First-principles data

When Ir at the Σ17 (530)[001] STGB in bcc Mo (solute concentration at the boundary of 1 atom/0.87 nm²) is calculated with r²SCAN (remark: only its sign was checked against measurements), the Rice-Wang change in the work of separation per solute atom (negative if embrittling) (solute at its most stable site on either fracture surface) is 0.23 eV and the change in the work of separation per area (solute at its most stable site on either fracture surface) is 0.04 J/m².
We ran GGA-PBEsol on Mg substituted at Cu sites of the θ-CuAl2(001)/TiN(001) coincidence interface, Al-terminated on the θ-CuAl2 side (0.72 nm² of interface per solute atom, surface cell ratio 1:4, relative rotation 0°, residual TiN strain 0.3% / 0.3%) (remark: the same calculation in r2SCAN missed its lab check; an idealized interface, with no sites tried inside the TiN) and found that its Rice-Wang change in the work of separation per solute atom (negative if embrittling) (solute on the CuAl2 fracture surface) is -0.38 eV.
When H interstitial at the (11-21) twin boundary in WC-type TaN (solute concentration at the boundary of 1 atom/0.66 nm²) is calculated with GGA-PBEsol (remark: not checked against measurements), the Rice-Wang change in the work of separation per solute atom (negative if embrittling) (solute left where the cleavage finds it) is -1.61 eV.
We ran r²SCAN on Co occupying Si sites at the coincidence-lattice interface of tetragonal MoSi2(110) against Ti-terminated TiN(111) (0.71 nm² of interface per solute atom, surface cell ratio 4:9, relative rotation 0.1°, residual TiN strain 0.9% / 0.6%) (remark: this method missed its lab check; an idealized interface, with no sites tried inside the TiN; the conductor would break within itself first) and found that its Rice-Wang change in the work of separation per solute atom (negative if embrittling) (solute on the TiN fracture surface) is 0.76 eV and its change in the work of separation per area (solute on the TiN fracture surface) is 0.17 J/m².
We ran RPBE on Hf solute at the Σ5(210)[001] STGB in fcc Rh (solute concentration at the boundary of 1 atom/0.81 nm²) (remark: only its sign in r2SCAN was checked against measurements) and found that its Rice-Wang change in the work of separation per solute atom (negative if embrittling) (solute at its most stable site on either fracture surface) is 0.16 eV.
When Sc at the Σ17 (410)[001] symmetric tilt grain boundary in fcc Cu (one solute atom per 0.79 nm²) is calculated with GGA-PBEsol (remark: only its sign in r2SCAN was checked against measurements), the Rice-Wang change in the work of separation per solute atom (negative if embrittling) (solute at its most stable site on either fracture surface) is 0.73 eV.
When Cl solute atom at a CSL interface of Cu(111) and Mo(110) (Γ = 1/1.11 atoms/nm², 10:8 interface supercell, twisted by 5.3°, Mo lattice strained 0.3% and -1.7%) is calculated with RPBE (remark: the same calculation in r2SCAN missed its lab check; an idealized interface, with no sites tried inside the Mo; the conductor would break within itself first), the Rice-Wang change in the work of separation per solute atom (negative if embrittling) (solute on the Cu fracture surface) is -2.92 eV.
When the W (bcc) grain boundary (Σ3, twist, (110) plane) with Si solute (solute concentration at the boundary of 1 atom/0.85 nm²) is calculated with RPBE (remark: only its sign in r2SCAN was checked against measurements), the Rice-Wang change in the work of separation per solute atom (negative if embrittling) (solute at its most stable site on either fracture surface) is -1.24 eV.
We ran GGA-PBEsol on Pd solute atom at a CSL interface of Cu(111) and Ti(0001) (Γ = 1/0.66 atoms/nm², 4:3 interface supercell, twisted by 30°, Ti lattice strained -0.6% and -0.6%) (remark: the same calculation in r2SCAN missed its lab check; an idealized interface, with no sites tried inside the Ti; the conductor would break within itself first) and found that its Rice-Wang change in the work of separation per solute atom (negative if embrittling) (solute on the Cu fracture surface) is 0.25 eV.
When substitutional Mn on the Sc site at the Al3Sc(111)/Ti(0001) coincidence interface (Γ = 1/0.87 atoms/nm², 1:4 interface supercell, twisted by 0°, Ti lattice strained -1.6% and -1.6%) is calculated with RPBE (remark: the same calculation in r2SCAN missed its lab check; an idealized interface, with no sites tried inside the Ti; the conductor would break within itself first), the Rice-Wang change in the work of separation per solute atom (negative if embrittling) (solute on the Ti fracture surface) is 2.12 eV.
When palladium substituting for copper at the (211) twin boundary in θ-CuAl2 (solute concentration at the boundary of 1 atom/0.74 nm²) is calculated with r²SCAN (remark: not checked against measurements), the Rice-Wang change in the work of separation per solute atom (negative if embrittling) (solute at its most stable site on either fracture surface) is -0.02 eV, the change in the work of separation per area (solute at its most stable site on either fracture surface) is 0.00 J/m² and the free-surface segregation energy from a substitutional site in bulk CuAl2 (negative if bound) (solute at its most stable site on either fracture surface) is -0.19 eV.
We ran GGA-PBEsol on Sn at the Ru/Ti coincidence interface (Ru(0001) ∥ Ti(0001)) (Γ = 1/1.01 atoms/nm², 16:13 interface supercell, twisted by 13.9°, Ti lattice strained 2.2% and 2.2%) (remark: the same calculation in r2SCAN missed its lab check; an idealized interface, with no sites tried inside the Ti; the conductor would break within itself first) and found that its Rice-Wang change in the work of separation per solute atom (negative if embrittling) (solute on the Ru fracture surface) is -1.87 eV.
We ran RPBE on Ti on a Ru site at the Σ7 (321)[-111] symmetric tilt grain boundary of CsCl-structured RuAl (solute concentration at the boundary of 1 atom/1.00 nm²) (remark: not checked against measurements) and found that its Rice-Wang change in the work of separation per solute atom (negative if embrittling) (solute at its most stable site on either fracture surface) is -0.18 eV.
We ran r²SCAN on Cu substituting for Si at the coincidence interface of B20 CoSi(001) with Ta-terminated WC-type TaN(0001) (1.54 nm² of interface per solute atom, surface cell ratio 8:21, relative rotation 0°, residual TaN strain -0.5% / -1.5%) (remark: this method missed its lab check; an idealized interface, with no sites tried inside the TaN; r2SCAN probably overstates its magnetism; the host has moments that may be an artifact; the interface was relaxed in a higher electronic state; the conductor would break within itself first) and found that its Rice-Wang change in the work of separation per solute atom (negative if embrittling) (solute on the TaN fracture surface) is 1.30 eV and its change in the work of separation per area (solute on the TaN fracture surface) is 0.14 J/m².
We ran RPBE on interfacial Zr at coincident Ru(0001)/3C-SiC(111) (Si-terminated) (0.76 nm² of interface per solute atom, surface cell ratio 4:3, relative rotation 30°, residual SiC strain 1.4% / 1.4%) (remark: the same calculation in r2SCAN missed its lab check; an idealized interface, with no sites tried inside the SiC; a lower, rearranged form on a fracture surface isn't counted) and found that its Rice-Wang change in the work of separation per solute atom (negative if embrittling) (solute on the Ru fracture surface) is 0.32 eV.
When manganese at the coincidence-lattice interface between Ir(111) and the N-terminated (000-1) face of wurtzite-structure AlN (0.77 nm² of interface per solute atom, surface cell ratio 4:3, relative rotation 30°, residual AlN strain 1% / 1%) is calculated with GGA-PBEsol (remark: the same calculation in r2SCAN missed its lab check; an idealized interface, with no sites tried inside the AlN; the fracture surfaces are metastable; includes a transfer of charge that parted faces wouldn't have), the Rice-Wang change in the work of separation per solute atom (negative if embrittling) (solute on the AlN fracture surface) is -1.16 eV.
When Zn at the coincidence interface of Cu(111) with Ta-terminated rock-salt TaN(111) (one solute atom per 0.72 nm², matched at 13:9 surface cells, rotated by 13.9°, TaN strained by -2.3% and -2.3%) is calculated with RPBE (remark: the same calculation in r2SCAN missed its lab check; an idealized interface, with no sites tried inside the TaN; the partner has distorted; the conductor would break within itself first), the Rice-Wang change in the work of separation per solute atom (negative if embrittling) (solute on the Cu fracture surface) is -0.13 eV.
We ran RPBE on the Ni atom at the Cu/Ta2N coincidence interface with Cu(111) parallel to Ta-terminated trigonal Ta2N(0001) (0.72 nm² of interface per solute atom, surface cell ratio 13:9, relative rotation 13.9°, residual Ta2N strain -1.2% / -1.2%) (remark: the same calculation in r2SCAN missed its lab check; an idealized interface, with no sites tried inside the Ta2N; the conductor would break within itself first) and found that its Rice-Wang change in the work of separation per solute atom (negative if embrittling) (solute on the Ta2N fracture surface) is -0.09 eV.
When Ge dopant at the coincident-lattice interphase boundary between Ru(0001) and body-centred cubic Ta(110) (Γ = 1/0.76 atoms/nm², 6:5 interface supercell, twisted by 19.5°, Ta lattice strained 0.2% and -1.8%) is calculated with GGA-PBEsol (remark: the same calculation in r2SCAN missed its lab check; an idealized interface, with no sites tried inside the Ta; the conductor would break within itself first), the Rice-Wang change in the work of separation per solute atom (negative if embrittling) (solute on the Ta fracture surface) is -0.43 eV.
We ran RPBE+D4 on the Rh(111)/double-layer graphene coincidence interface containing Ni (1 solute atom/0.81 nm², supercell matching 13:16 surface cells, rotation θ = 13.9°, ε(graphene) = -1.6%, -1.6%) (remark: the same calculation in r2SCAN missed its lab check; an idealized interface, with no sites tried inside the graphene; its dispersion energy is unsure; its electronic state is unsure) and found that its Rice-Wang change in the work of separation per solute atom (negative if embrittling) (solute on the Rh fracture surface) is -0.04 eV.
We ran GGA-PBEsol on interfacial As replacing Si in the CSL-matched interface of Ti(0001) with B20 CoSi(001) (Γ = 1/1.15 atoms/nm², 6:15 interface supercell, twisted by 0°, Ti lattice strained 3.4% and -0.5%) (remark: the same calculation in r2SCAN missed its lab check; an idealized interface, with no sites tried inside the Ti; the partner has distorted; a lower structure may exist; a lower, rearranged form isn't counted; the interface was relaxed in a higher electronic state; the conductor would break within itself first) and found that its Rice-Wang change in the work of separation per solute atom (negative if embrittling) (solute on the CoSi fracture surface) is -0.58 eV.
We ran r²SCAN on phosphorus segregated at the Rh(111)∥TiN(001) coincidence interface (1.00 nm² of interface per solute atom, surface cell ratio 16:11, relative rotation 4.3°, residual TiN strain 2.4% / -0.8%) (remark: this method missed its lab check; an idealized interface, with no sites tried inside the TiN; the host has moments that may be an artifact) and found that its Rice-Wang change in the work of separation per solute atom (negative if embrittling) (solute on the Rh fracture surface) is -0.91 eV and its change in the work of separation per area (solute on the Rh fracture surface) is -0.15 J/m².
When C interstitial at the (101) twin boundary in MnP-type NiSi (solute concentration at the boundary of 1 atom/1.01 nm²) is calculated with GGA-PBEsol (remark: not checked against measurements; the fracture surfaces are metastable; may depend strongly on the coverage), the Rice-Wang change in the work of separation per solute atom (negative if embrittling) (solute at its most stable site on either fracture surface) is -1.18 eV.